DFT results

- Nb2Ca2O7 (#12): HSE06 calculated energy band gap 5.7 eV; vs experiment: Nb2Ca2O7 (phase not stated): band gap = 4.3 eV (powder)
- MnCo2Na3O6 (#12): r²SCAN+U calculated energy band gap 1.2 eV
- AlFeF6 (#148): HSE06 calculated energy band gap 5.6 eV
- KAgTcBr6 (P-31c): HSE06 calculated energy band gap 2.2 eV
- hexagonal YSF: HSE06 calculated energy band gap 3.6 eV
- Sr3Ag7Ga2 (R-3m): r²SCAN calculated energy band gap 0.0 eV
- Sr2AgTlBr6 (#146): HSE06 calculated energy band gap 4.2 eV
- Rb3NdB2O6 (#164): HSE06 (remark: 4f levels left out) calculated energy band gap 4.4 eV
- MgTiIrIn (F-43m): HSE06 calculated energy band gap 1.2 eV
- CsMn2SnCl8 (P-3): HSE06 calculated energy band gap 0.9 eV
- SnPt7Si2 (#139): r²SCAN calculated energy band gap 0.0 eV
- AgRuP (#129): HSE06 calculated energy band gap 0.0 eV
- NaNiGaF6 (P42nm): HSE06 calculated energy band gap 6.5 eV
- VAgCl5 (#15): HSE06 calculated energy band gap 1.6 eV
- In6Ni4Ba (#121): r²SCAN calculated energy band gap 0.0 eV
- BaB2Se6 (#64): HSE06 calculated energy band gap 2.7 eV